Simulation summary

| crystal | case | functional | remark | log10 of the net rate per site in s⁻¹, ignoring competing reactions (150 °C) | log10 of the net rate per site in s⁻¹, ignoring competing reactions (250 °C) | log10 of the net rate per site in s⁻¹, ignoring competing reactions (350 °C) |
|---|---|---|---|---|---|---|
| a-HfO$_2$ with a surface OH coverage of 6.7 per nm² | reaction O-[C3H9Si]* + ZrCl4 → O-ZrCl3* + [C3H9Si]Cl at a full inhibitor layer of (dimethylamino)trimethylsilane (bound by SiMe3(NMe2) + H* → SiC3H9* + C2H7N; 2.5 per nm²), supercell area 1.19 nm², p$_{gas}$ = 10 Pa | transition-state theory on ωB97M-V//r2SCAN+rVV10 | not checked against measurements; one patch of a glass that a learned potential made; with estimated vibrations | -1.2 | 1.3 | 1.1 |